compound; case; functional; remark; result
amorphous In-Zn oxide (In:Zn = 1:1); "O atom (bonded to 2 In and 2 Zn; 3.09 Å from the defect) at an O vacancy holding one H (charge -1; as H on metal; the missing O was bonded to 1 In and 2 Zn; nearest metals Zn at 1.7 Å, In at 1.9 Å, Zn at 2.0 Å, Zn at 3.1 Å and Zn at 3.4 Å)"; LAK on r2SCAN geometries; "such values missed their lab check; a learned potential made the glass; it may ionize in a larger cell; metals trap two of the electrons, and in HSE06 such forms are almost never as stable as charge +1"; ¹⁷O quadrupolar coupling constant C_Q 2.21 MHz
amorphous In-Ga-Zn oxide (In:Ga:Zn = 5:1:3); "O atom (bonded to 2 In and 2 Zn; 3.65 Å from the defect) at an O vacancy holding one H (charge +1; as H on metal; the missing O was bonded to 2 In and 2 Zn; nearest metals Zn at 1.8 Å, In at 2.2 Å, In at 2.2 Å, Zn at 2.9 Å and Zn at 3.5 Å)"; LAK on r2SCAN geometries; "such values missed their lab check; a learned potential made the glass"; ¹⁷O quadrupolar coupling constant C_Q 1.97 MHz
amorphous InGaZnO4 cooled from the melt at 3 K/ps; "O atom (bonded to 2 In and 2 Zn; 2.77 Å from the defect) at interstitial H (charge -1; as H on metal; nearest metals Ga at 1.8 Å, In at 1.9 Å, Ga at 2.6 Å, In at 2.8 Å and Zn at 3.5 Å)"; r²SCAN; "such values missed their lab check; a learned potential made the glass; usually not the lowest form at this charge; includes a lasting rearrangement of the glass; the sign means little, as η is near 1"; "¹⁷O quadrupolar coupling constant C_Q 3.24 MHz; η (EFG) 0.95"
amorphous indium-gallium oxide (1:1 In:Ga); "O atom (bonded to 1 In and 2 Ga; 2.65 Å from the defect) at an O vacancy holding one H (charge +1; as H on metal; the missing O was bonded to 1 In and 2 Ga; nearest metals Ga at 1.9 Å, Ga at 1.9 Å, In at 2.4 Å, In at 3.4 Å and Ga at 3.5 Å)"; r²SCAN; "such values missed their lab check; a learned potential made the glass"; "¹⁷O quadrupolar coupling constant C_Q 5.55 MHz; η (EFG) 0.38"
amorphous gallium-zinc oxide (1:1 Ga:Zn); O atom (bonded to 1 Ga and 3 Zn at 1.91 to 2.04 Å), sample 3, generated by quenching, no defect introduced; LAK on r2SCAN geometries; "such values missed their lab check; a learned potential made the glass"; ¹⁷O quadrupolar coupling constant C_Q -1.91 MHz
amorphous indium gallium zinc oxide with an atomic ratio of In:Ga:Zn = 1:1:2; "O atom (bonded to 1 In, 1 Ga and 2 Zn; 3.68 Å from the defect) at an O vacancy holding two H (charge +2; as one H on metal and a hydroxyl; the missing O was bonded to 1 Ga and 2 Zn; nearest metals Ga at 1.9 Å, Zn at 2.0 Å, Zn at 2.5 Å, Ga at 3.3 Å and Zn at 3.4 Å)"; HSE06 on r2SCAN geometries; "such values missed their lab check; a learned potential made the glass"; ¹⁷O quadrupolar coupling constant C_Q 2.24 MHz
amorphous gallium-zinc oxide (2:1 Ga:Zn); "O atom (bonded to 2 Ga and 2 Zn; 2.90 Å from the defect) at an O vacancy holding one H (charge -1; as H on metal; the missing O was bonded to 2 Ga and 1 Zn; nearest metals Ga at 1.4 Å, Zn at 1.8 Å, Ga at 2.2 Å, Ga at 3.1 Å and Ga at 3.2 Å)"; r²SCAN; "such values missed their lab check; a learned potential made the glass; metals trap two of the electrons"; "¹⁷O quadrupolar coupling constant C_Q -4.68 MHz; η (EFG) 0.42"
amorphous indium gallium zinc oxide with an atomic ratio of In:Ga:Zn = 4:1:1; O atom (bonded to 2 In, 1 Ga and 1 Zn at 1.94 to 2.22 Å), sample 7, generated by quenching, no defect introduced; r2SCAN with semicore states; "such values missed their lab check; a learned potential made the glass; the sign means little, as η is near 1"; ¹⁷O quadrupolar coupling constant C_Q 2.84 MHz
amorphous gallium-zinc oxide (1:5 Ga:Zn); "O atom (bonded to 4 Zn; 3.72 Å from the defect) (the higher in coupling of 2 such) at an O vacancy (charge +2; the missing O was bonded to 2 Ga and 1 Zn; nearest metals Ga at 2.1 Å, Zn at 2.6 Å, Zn at 3.0 Å, Ga at 3.3 Å and Zn at 3.4 Å)"; HSE06 on r2SCAN geometries; "such values missed their lab check; a learned potential made the glass; the sign means little, as η is near 1"; ¹⁷O quadrupolar coupling constant C_Q 2.68 MHz
amorphous indium-gallium oxide (3:1 In:Ga); "O atom (bonded to 4 In; 2.47 Å from the defect) at an O vacancy holding one H (charge -1; as H on metal; the missing O was bonded to 3 In and 1 Ga; nearest metals In at 1.9 Å, In at 2.0 Å, Ga at 2.1 Å, In at 2.7 Å and Ga at 3.7 Å)"; LAK on r2SCAN geometries; "such values missed their lab check; a learned potential made the glass; it may ionize in a larger cell; metals trap two of the electrons, and in HSE06 such forms are almost never as stable as charge +1"; ¹⁷O quadrupolar coupling constant C_Q -1.50 MHz
amorphous indium-gallium oxide (1:2 In:Ga); O atom (bonded to 3 In at 2.04 to 2.30 Å), sample 6, generated by quenching, no defect introduced; r2SCAN with semicore states; "such values missed their lab check; a learned potential made the glass"; ¹⁷O quadrupolar coupling constant C_Q 5.78 MHz
amorphous In-Ga-Zn oxide (In:Ga:Zn = 2:1:3); "O atom (bonded to 4 Zn; 3.35 Å from the defect) at an O vacancy holding two H (charge +2; as one H on metal and a hydroxyl; the missing O was bonded to 2 In and 2 Zn; nearest metals In at 2.1 Å, In at 2.2 Å, Zn at 2.6 Å, Zn at 3.1 Å and Zn at 3.2 Å)"; HSE06 on r2SCAN geometries; "such values missed their lab check; a learned potential made the glass"; ¹⁷O quadrupolar coupling constant C_Q -2.49 MHz